First-principles data

According to DFT-LDA, Co substituting for Al at the Σ9 (221)[1-10] symmetric tilt grain boundary in CsCl-type NiAl (1.35 solute atoms per nm²) (remark: a lower structure may exist) has a magnetic moment at the Co solute site of 0.98 μB.
According to DFT (PBEsol), a symmetric Σ7 (321)[-111] tilt grain boundary in RuAl (CsCl structure) decorated with Co on Al sites (3.0 solutes per nm² of boundary) has a magnetic moment at the Co solute site of 1.34 μB.
At the DFT-LDA level, Co at the Σ9 (221)[1-10] symmetric tilt grain boundary in fcc Rh (dopant on Rh site, 4.62 dopant atoms/nm²) shows a magnetic moment at the Co solute site of 1.39 μB.